Computed values

crystal	space group	theory	computed band gap [eV]
barium silver hafnium selenide Ba$_{2}$Ag$_{2}$HfSe$_{5}$	C2/m	an optimally tuned hybrid with spin-orbit coupling	1.2